First-principles data

Q: What does DFT-PBEsol give for Cl substituting for S (next to 2 Pb and 4 Sn) in SnPbS2 (Pmmm) (1 in 12)?
A: The lattice parameter along the a axis is 4.175 Å, the cell length b is 5.847 Å, the unit cell dimension c is 12.28 Å, the avg. dopant–NN distance (6 neighbors) is 3.038 Å and the change in average atomic volume is 1.655 %.

Q: What does DFT-PBEsol give for Cr substituting for Fe in MnFe2Al (I4/mmm) (1 in 16)?
A: The lattice parameter along the a axis is 3.967 Å, the unit cell dimension c is 5.604 Å, the avg. dopant–NN distance (8 neighbors) is 2.443 Å and the change in average atomic volume is 0.665 %.

Task: estimate the DFT-r2SCAN result for an Ag substitutional on Zn in Sc4Ru2ZnGa (R-3m) (1 in 4).
Answer: lattice parameter along the a axis 4.613 Å, unit cell dimension c 22.62 Å, avg. dopant–NN distance (8 neighbors) 2.838 Å and change in average atomic volume 0.453 %

Q: What does DFT-r2SCAN give for V5Te4 (I4/m) (remark: doubtful)?
A: The lattice parameter along the a axis is 10.24 Å, the unit cell dimension c is 3.955 Å, the theoretical density is 6.123 g cm⁻³, the nearest-neighbor distance averaged over all atoms is 2.805 Å and the average distance d_avg from V to the 9 nearest atoms is 2.854 Å.

Q: What does DFT-r2SCAN give for BaSc4Al5 (P4/mmm)?
A: The lattice parameter along the a axis is 3.497 Å and the unit cell dimension c is 17.74 Å.

Task: estimate the DFT-r2SCAN result for a Pt substitutional on Al in 2H delafossite copper(I) aluminate (12.5% Pt).
Answer: lattice parameter along the a axis 2.892 Å, unit cell dimension c 11.34 Å, avg. dopant–NN distance (6 neighbors) 2.074 Å and change in average atomic volume 3.761 %

Task: estimate the DFT-r2SCAN result for B substituting for Cu (site 1 of 2) in Cu3PSe4 (Pmn21) (1 in 12).
Answer: lattice parameter along the a axis 7.868 Å, cell length b 6.568 Å, unit cell dimension c 6.288 Å, avg. dopant–NN distance (4 neighbors) 2.083 Å and change in average atomic volume -0.447 %

Q: What does DFT-r2SCAN give for In7GaP6As2 (Pm)?
A: The lattice parameter along the a axis is 7.225 Å, the cell length b is 4.175 Å and the unit cell dimension c is 13.83 Å.

Q: What does DFT-r2SCAN give for a S substitutional on Te (3-fold site) in a sheet of antimony tritelluride (1 in 36)?
A: The lattice parameter along the a axis is 4.285 Å, the thickness between the outermost atoms is 7.401 Å, the avg. dopant–NN distance (3 neighbors) is 2.686 Å and the per-atom area change ΔA/A_0 is -0.537 %.

Q: What does DFT-r2SCAN give for Mn3GaVSe8 (R3m) (remark: doubtful: the cell may not be fully relaxed)?
A: The lattice parameter along the a axis is 7.399 Å and the unit cell dimension c is 17.84 Å.

Task: estimate the DFT-r2SCAN result for Ga substituting for Co (site 2 of 2) in C14 TaCo2 (P63/mmc) (12.5% Ga).
Answer: lattice parameter along the a axis 4.807 Å, unit cell dimension c 7.853 Å, avg. dopant–NN distance (6 neighbors) 2.433 Å and change in average atomic volume 2.540 %

Task: estimate the DFT-PBEsol result for Ag2SnSeTe2 (Cm).
Answer: lattice parameter along the a axis 7.588 Å, cell length b 13.37 Å and unit cell dimension c 7.219 Å

Task: estimate the DFT-r2SCAN result for a Ta substitutional on Mo in scheelite-type strontium molybdate(VI) (I41/a) (1 in 4).
Answer: lattice parameter along the a axis 5.433 Å, unit cell dimension c 11.92 Å, avg. dopant–NN distance (4 neighbors) 1.861 Å and change in average atomic volume 0.235 %

Task: estimate the DFT-r2SCAN result for In2SbSe (P4/mmm).
Answer: lattice parameter along the a axis 4.241 Å, unit cell dimension c 5.892 Å, theoretical density 6.742 g cm⁻³, nearest-neighbor distance averaged over all atoms 2.946 Å and smallest interatomic separation 2.946 Å

Task: estimate the DFT-r2SCAN result for a Zn substitutional on Ni in C15 ScNi2 (25% Zn).
Answer: lattice parameter along the a axis 6.967 Å, avg. dopant–NN distance (6 neighbors) 2.430 Å and change in average atomic volume 5.206 %

Q: What does DFT-r2SCAN give for an As substitutional on Cu in Cu3Au-type PdCu3 (1 in 24)?
A: The lattice parameter along the a axis is 3.684 Å, the avg. dopant–NN distance (12 neighbors) is 2.637 Å and the change in average atomic volume is 0.963 %.

Q: What does DFT-r2SCAN give for MgPd3Au12 (P4/mmm)?
A: The lattice parameter along the a axis is 4.094 Å and the unit cell dimension c is 16.14 Å.

Task: estimate the DFT-r2SCAN result for a Cd substitutional on Cu in Cs5CuO2Te (P4/mmm) (1 in 4).
Answer: lattice parameter along the a axis 5.997 Å, unit cell dimension c 9.676 Å, avg. dopant–NN distance (2 neighbors) 1.962 Å and change in average atomic volume 2.271 %

Task: estimate the DFT-r2SCAN result for a Ti substitutional on Cu in chalcopyrite copper aluminum sulfide (1 in 8).
Answer: lattice parameter along the a axis 5.337 Å, unit cell dimension c 10.48 Å, avg. dopant–NN distance (4 neighbors) 2.443 Å and change in average atomic volume 1.656 %

Q: What does DFT-r2SCAN give for BaMnIn3 (Pm-3m)?
A: The lattice parameter along the a axis is 5.185 Å, the theoretical density is 6.395 g cm⁻³, the nearest-neighbor distance averaged over all atoms is 2.807 Å and the average distance d_avg from In to the 2 nearest atoms is 2.592 Å.

Q: What does DFT-r2SCAN give for a Ni substitutional on Au in beta-Ti3Au (Pm-3n) (25% Ni)?
A: The lattice parameter along the a axis is 5.045 Å, the avg. dopant–NN distance (12 neighbors) is 2.776 Å and the change in average atomic volume is -2.303 %.

Q: What does DFT-r2SCAN give for Y4SbAsSe2 (P2/m)?
A: The lattice parameter along the a axis is 7.194 Å, the cell length b is 4.169 Å and the unit cell dimension c is 7.259 Å.

Q: What does DFT-r2SCAN give for Ga4PAs2Sb (P-4m2)?
A: The lattice parameter along the a axis is 4.054 Å and the unit cell dimension c is 11.45 Å.

Q: What does DFT-r2SCAN give for P substituting for Bi in FrRb2Au3Bi2 (R-3m) (1 in 8)?
A: The lattice parameter along the a axis is 6.653 Å, the unit cell dimension c is 22.23 Å, the avg. dopant–NN distance (3 neighbors) is 2.389 Å and the change in average atomic volume is -1.716 %.